transition-state theory on ωB97M-V//r²SCAN+rVV10 run on SiOCH model surface of methylated a-SiO₂ (2.8 Si-CH₃/nm², 1.4 OH/nm²), reaction O-H* + Ru(EtCp)2 → O-Ru(EtCp)* + EtCpH (Ru(EtCp)2 = bis(ethylcyclopentadienyl)ruthenium) at a full inhibitor layer of (tert-butyl)(dimethylamino)dimethylsilane (bound by SiMe2(tBu)(NMe2) + H* → SiC6H15* + C2H7N; 0.7 per nm²), surface cell area 1.45 nm², p = 10 Pa (remark: not checked against measurements; one patch of a glass that a learned potential made; the slab may have a lower form; with estimated vibrations) finished: base-10 logarithm of the per-site net rate in s⁻¹ at 150 °C, assuming no competing reactions = -24.8, base-10 logarithm of the per-site net rate in s⁻¹ at 250 °C, assuming no competing reactions = -19.8, base-10 logarithm of the per-site net rate in s⁻¹ at 350 °C, assuming no competing reactions = -16.8